Simulation summary

| crystal | symmetry | case | functional | remark | result | measured |
|---|---|---|---|---|---|---|
| Cs4AuCuAs2 | C2/m | neutral Cu vacancy, 32-atom cell | CAM-B3LYP | doubtful | computed maximum gap around the Fermi energy 3.301 eV; computed occupied-unoccupied gap 3.301 eV | - |
| Au2InSn | - | film with its surfaces parallel to the (11-20) planes, about 8 Å thick (on the ordered crystal's own axes), with Bi for the outermost In | DFT-HSE06 | - | computed band gap 0.00 eV | - |
| NaLi2LaP2 | #164 | (11-20)-oriented surface, 6.4 Å film | optB88-vdW | - | electron affinity (EA) 2.89 eV | - |
| MnRh2In | #123 | neutral Mn antisite on the In site (Mn_In), under -1% of biaxial strain in the (001) plane, 32-atom cell, from the pure elements | SOGGA11 | doubtful: it includes the strain energy of another functional's geometry | formation energy E_f 0.02 eV | - |
| Bi3InS6 | P21/m | (010) surface, 8.0 Å film | DFT-HSE06 | - | computed band gap 2.10 eV | - |
| Ca6S5 | #12 | (010)-oriented surface, 6.0 Å film | DFT-HSE06 | - | mean nearest-neighbour distance 2.792 Å; vertical distance between the film's topmost and bottommost nuclei 3.963 Å; minimum nearest-neighbour distance 2.757 Å | - |
| CuInHf2O6 | #146 | - | HSE06+D3(BJ) | - | computed maximum gap around the Fermi energy 2.909 eV; computed occupied-unoccupied gap 2.909 eV | - |
| Y4PtIn3 | P4/mmm | - | DFT-r2SCAN | - | near-Fermi-level density of states (DOS, window half-width ≈ 0.4 eV) 0.564 states/eV per atom | - |
| ordered Sn0.375Si0.125Ge0.5 | #38 | neutral Ge antisite on the Sn site (Ge_Sn) (next to 2 Ge and 2 Sn), 32-atom cell | DFT-r2SCAN | - | average outward displacement of the defect's nearest neighbors -0.126 Å; maximum displacement of a host atom from its unrelaxed position 0.138 Å | - |
| γ-indium(II) selenide | #160 | Si-on-Se substitution (Si_Se) (site 2 of 2), 1 in 14 | DFT-HSE06 | - | computed maximum gap around the Fermi energy 0.704 eV; computed occupied-unoccupied gap 0.704 eV | undoped InSe (rhombohedral, R3m): band gap = 1.32 eV (indirect) |
| Ta2WV3C6 | #2 | Cr-on-vanadium substitution (Cr_V) (site 2 of 2), 1 in 6 | DFT-PBEsol | - | near-Fermi-level density of states (DOS, window half-width ≈ 0.4 eV) 0.466 states/eV per atom; DOS spin polarization near E_F 2.81 %; total spin magnetic moment of the cell 1.038 Bohr magnetons; maximum local spin moment 1.208 Bohr magnetons | - |
| MgCoCuO4 | Imma | neutral O vacancy (4-fold site), 28-atom cell | DFT-PBEsol | doubtful: the moment doesn't fit the electron count, so bands are partly filled on this k-mesh | near-Fermi-level density of states (DOS, window half-width ≈ 0.4 eV) 0.566 states/eV per atom; DOS spin polarization near E_F -12.69 %; total spin magnetic moment of the cell 4.984 Bohr magnetons; maximum local spin moment 1.405 Bohr magnetons | - |
| Ca4ZnAl | #123 | (110)-oriented surface, 7.8 Å film | DFT-PBEsol | - | surface energy σ 0.66 J/m² | - |
| D019 Ti3In | - | vanadium-on-Ti substitution, 1 in 18 | DFT-r2SCAN | - | length of lattice vector a 5.888 Å; unit-cell edge length c 4.754 Å; average nearest-neighbor distance at the 12-coordinate dopant site 2.905 Å; relative change in volume per atom -0.976 % | - |
| Lu2C3N6 | #155 | - | HSE12s | - | computed band gap 5.09 eV | - |
| monoclinic aluminum orthoniobate | - | Rh-on-Nb substitution (Rh_Nb), 1 in 6 | DFT-r2SCAN | - | total spin magnetic moment of the cell 2 Bohr magnetons; maximum local spin moment 0.841 Bohr magnetons | - |
| Sr2Si2S3O3 | #69 | - | rMGGAC | - | near-Fermi-level density of states (DOS, window half-width ≈ 0.4 eV) 0.140 states/eV per atom | - |
| AuPS2 | - | neutral S antisite on the P site (S_P) in a sheet, 32-atom cell | DFT-PBEsol | doubtful: the moment doesn't fit the electron count, so bands are partly filled on this k-mesh | total spin magnetic moment of the cell 0.776 Bohr magnetons; maximum local spin moment 0.082 Bohr magnetons | - |
| lutetium disilicate (Lu2Si2O7) | #12 | Te-on-Si substitution (Te_Si), 1 in 6 | DFT-HSE06 | - | length of lattice vector a 6.819 Å; unit-cell parameter b 8.949 Å; unit-cell edge length c 4.790 Å; average nearest-neighbor distance at the 4-coordinate dopant site 1.946 Å; relative change in volume per atom 2.005 % | - |
| orthorhombic germanium(II) sulfide | #62 | Sb-on-Ge substitution (Sb_Ge), 1 in 16 | optB86b-vdW | doubtful: it includes the strain energy of another functional's geometry | substitutional energy 0.80 eV | - |
| Sc2BiSbO8 | #65 | (010)-oriented surface, 10.4 Å film | DFT-r2SCAN | - | electron affinity (EA) 6.58 eV | - |
| TiSn2S6 | P-31m | - | DFT (LDA) | doubtful: it relaxed to a cell whose proportions differ from the given one's by over 8%; without LO-TO splitting | highest-frequency Γ mode without LO–TO splitting 333 1/cm | - |
| ordered Zr0.5Ti1.5CS | #156 | - | MS-B86bl | - | near-Fermi-level density of states (DOS, window half-width ≈ 0.2 eV) 0.234 states/eV per atom | - |
| Cr8Rh | #139 | neutral N in an interstitial position (N_i), 27-atom cell, Rh-rich | MACE-MPA-0 (machine-learned potential) | - | formation energy E_f -0.51 eV | - |
| ordered W0.6Mo0.4 | #166 | (0001)-oriented surface, 13.6 Å film | DFT-r2SCAN | - | computed band gap 0.00 eV | - |
| Sr6Zn5Al | Cmmm | - | PET-OMAD-S (machine-learned potential) | - | E_f -0.15 eV/atom | - |
| Y3O | #182 | - | DFT-r2SCAN | - | near-Fermi-level density of states (DOS, window half-width ≈ 0.4 eV) 1.103 states/eV per atom | - |
| Pd8Si2S | #12 | (110)-oriented surface, 7.6 Å film | DFT-r2SCAN | doubtful: the cells may differ in a second way, such as a distortion that only some of them made, so their differences needn't come from the stated change | near-Fermi-level density of states (DOS, window half-width ≈ 0.2 eV) 0.445 states/eV per atom | - |
| BaMgAsH | P3m1 | - | SevenNet-0 (machine-learned potential) | - | B_0 35 GPa | - |
| BeZn2STe2 | #186 | - | r2SCAN+rVV10+SOC | - | m_e* 0.19 m_e | - |
| ZrTi2AgN | #123 | neutral Ti antisite on the Ag site (Ti_Ag), 30-atom cell, from the pure elements | DFT-PBEsol | - | formation energy E_f 0.36 eV | - |
| PtPd8As2 | #12 | (110)-oriented surface, 11.5 Å film | DFT-r2SCAN | - | near-Fermi-level density of states (DOS, window half-width ≈ 0.2 eV) 0.608 states/eV per atom | - |